Computed values

1. Cs2LiNbTe4 (space group Fddd): r2SCAN+rVV10 5p orbital population per Te atom (occupied states) 4.7, DOS-weighted average of E − E_VBM over occupied Te 5p states -1.63 eV
2. CaAgSF (space group P4/nmm): r²SCAN 4d orbital population per Ag atom (occupied states) 9.8, DOS-weighted average of E − E_VBM over occupied Ag 4d states -3.53 eV, 3p orbital population per S atom (occupied states) 5.2, DOS-weighted average of E − E_VBM over occupied S 3p states -2.16 eV, 2p orbital population per F atom (occupied states) 5.8, DOS-weighted average of E − E_VBM over occupied F 2p states -5.28 eV
3. SrCmVO4 (space group Aem2): r2SCAN+U number of electrons in occupied 6d states per curium atom 1.2, mean energy of filled Cm 6d states referenced to the top of the valence band -4.49 eV, number of electrons in occupied 5f states per curium atom 7.1, mean energy of filled Cm 5f states referenced to the top of the valence band -2.75 eV, 3d orbital population per V atom (occupied states) 3.1, DOS-weighted average of E − E_VBM over occupied V 3d states -2.82 eV
4. K3B6O10Br (space group R3m): r²SCAN 4p orbital population per Br atom (occupied states) 5.8, DOS-weighted average of E − E_VBM over occupied Br 4p states -0.17 eV
5. La17Al4Si9N33 (space group F-43m): r²SCAN 5d orbital population per La atom (occupied states) 1.3, DOS-weighted average of E − E_VBM over occupied La 5d states -2.28 eV, 4f orbital population per La atom (occupied states) 0.2, DOS-weighted average of E − E_VBM over occupied La 4f states -1.36 eV, 3p orbital population per Al atom (occupied states) 0.8, DOS-weighted average of E − E_VBM over occupied Al 3p states -3.09 eV
6. La5Ru2In (space group I4/mcm): r²SCAN 5s orbital population per In atom (occupied states) 1.2, In 5s-band center vs. EF (occupied states) -5.37 eV, 5p orbital population per In atom (occupied states) 2.3, In 5p-band center vs. EF (occupied states) -1.15 eV
7. Ni2ScTaO6 (space group R3): r2SCAN+U 3d orbital population per Ni atom (occupied states) 8.2, DOS-weighted average of E − E_VBM over occupied Ni 3d states -2.58 eV, 3d orbital population per Sc atom (occupied states) 1.2, DOS-weighted average of E − E_VBM over occupied Sc 3d states -3.24 eV, 5d orbital population per Ta atom (occupied states) 2.3, DOS-weighted average of E − E_VBM over occupied Ta 5d states -4.32 eV
8. K3NS2O6·H2O (space group P-1): r²SCAN 3p orbital population per S atom (occupied states) 1.3, DOS-weighted average of E − E_VBM over occupied S 3p states -6.61 eV, 2p orbital population per O atom (occupied states) 5.0, DOS-weighted average of E − E_VBM over occupied O 2p states -3.15 eV
9. Sr3YIr8 (space group R3m): r²SCAN 4d orbital population per Y atom (occupied states) 2.1, Y 4d-band center vs. EF (occupied states) -2.84 eV, 5d orbital population per Ir atom (occupied states) 8.1, Ir 5d-band center vs. EF (occupied states) -2.62 eV
10. Na2PbSnS4 (space group Pmn2_1): r2SCAN+rVV10 3p orbital population per S atom (occupied states) 4.9, DOS-weighted average of E − E_VBM over occupied S 3p states -1.56 eV
11. Lu5Ni19B6 (space group P6/mmm): r²SCAN 2p orbital population per B atom (occupied states) 2.7, B 2p-band center vs. EF (occupied states) -4.58 eV
12. LaMnNiGe2 (space group I-4m2): r²SCAN 3d orbital population per Ni atom (occupied states) 8.9, Ni 3d-band center vs. EF (occupied states) -1.79 eV, 4s orbital population per Ge atom (occupied states) 1.4, Ge 4s-band center vs. EF (occupied states) -9.01 eV, 4p orbital population per Ge atom (occupied states) 3.1, Ge 4p-band center vs. EF (occupied states) -3.03 eV
13. Zr2AlAs (space group Amm2): r²SCAN 4p orbital population per As atom (occupied states) 3.7, As 4p-band center vs. EF (occupied states) -4.75 eV
14. Ti6TaIn (space group R-3m): r²SCAN 3d orbital population per Ti atom (occupied states) 2.9, Ti 3d-band center vs. EF (occupied states) -1.22 eV, 5d orbital population per Ta atom (occupied states) 4.2, Ta 5d-band center vs. EF (occupied states) -1.38 eV, 5s orbital population per In atom (occupied states) 1.2, In 5s-band center vs. EF (occupied states) -6.29 eV
15. Cs5Sb2Br2 (space group Cmce): r2SCAN+rVV10 5p orbital population per Cs atom (occupied states) 6.0, DOS-weighted average of E − E_VBM over occupied Cs 5p states -9.77 eV, 5s orbital population per Sb atom (occupied states) 1.8, DOS-weighted average of E − E_VBM over occupied Sb 5s states -8.19 eV, 5p orbital population per Sb atom (occupied states) 4.1, DOS-weighted average of E − E_VBM over occupied Sb 5p states -1.27 eV
16. Rb2Pb3Cl8 (space group C2/m): r2SCAN+rVV10 4p orbital population per Rb atom (occupied states) 6.0, DOS-weighted average of E − E_VBM over occupied Rb 4p states -8.90 eV, 6s orbital population per Pb atom (occupied states) 2.0, DOS-weighted average of E − E_VBM over occupied Pb 6s states -5.67 eV, 6p orbital population per Pb atom (occupied states) 1.2, 3p orbital population per Cl atom (occupied states) 5.6
17. LiMgAuS2 (space group Pccm): r²SCAN 5d orbital population per Au atom (occupied states) 9.5, DOS-weighted average of E − E_VBM over occupied Au 5d states -3.30 eV, 3p orbital population per S atom (occupied states) 5.1, DOS-weighted average of E − E_VBM over occupied S 3p states -2.38 eV
18. LaAg2Zn5 (space group Immm): r²SCAN 5d orbital population per La atom (occupied states) 2.7, La 5d-band center vs. EF (occupied states) -1.92 eV, 4f orbital population per La atom (occupied states) 0.2, La 4f-band center vs. EF (occupied states) -1.50 eV, 4d orbital population per Ag atom (occupied states) 9.8, Ag 4d-band center vs. EF (occupied states) -5.28 eV
19. LaAgPF (space group P4/nmm): r²SCAN 3p orbital population per P atom (occupied states) 4.0, DOS-weighted average of E − E_VBM over occupied P 3p states -2.61 eV, 2p orbital population per F atom (occupied states) 5.5, DOS-weighted average of E − E_VBM over occupied F 2p states -7.10 eV
20. NiPtCu (space group P4/nmm): r²SCAN 3d orbital population per Ni atom (occupied states) 8.8, Ni 3d-band center vs. EF (occupied states) -2.07 eV, 5d orbital population per Pt atom (occupied states) 9.1, Pt 5d-band center vs. EF (occupied states) -3.44 eV, 3d orbital population per Cu atom (occupied states) 9.8, Cu 3d-band center vs. EF (occupied states) -2.65 eV
21. Sc8FeGa3 (space group P6_3mc): r²SCAN 3d orbital population per Sc atom (occupied states) 1.8, Sc 3d-band center vs. EF (occupied states) -1.25 eV, 3d orbital population per Fe atom (occupied states) 6.9, Fe 3d-band center vs. EF (occupied states) -1.48 eV, 4s orbital population per Ga atom (occupied states) 1.3, Ga 4s-band center vs. EF (occupied states) -6.38 eV
22. NH4AuI3 (space group P-1): r2SCAN+rVV10 2p orbital population per N atom (occupied states) 4.2, N 2p-band center vs. EF (occupied states) -9.67 eV, 1s orbital population per H atom (occupied states) 0.5, H 1s-band center vs. EF (occupied states) -9.67 eV, 5d orbital population per Au atom (occupied states) 9.5, Au 5d-band center vs. EF (occupied states) -3.87 eV
23. EuMg5Bi2Sb2 (space group P-3m1): r2SCAN+rVV10 5d orbital population per Eu atom (occupied states) 1.5, 4f orbital population per Eu atom (occupied states) 6.9, Eu 4f-band center vs. EF (occupied states) -0.24 eV, 6s orbital population per Bi atom (occupied states) 1.9, Bi 6s-band center vs. EF (occupied states) -11.30 eV, 6p orbital population per Bi atom (occupied states) 4.9
24. Pt6Cu5 (space group P1): r²SCAN 5d orbital population per Pt atom (occupied states) 9.0, Pt 5d-band center vs. EF (occupied states) -3.35 eV, 3d orbital population per Cu atom (occupied states) 9.8, Cu 3d-band center vs. EF (occupied states) -2.39 eV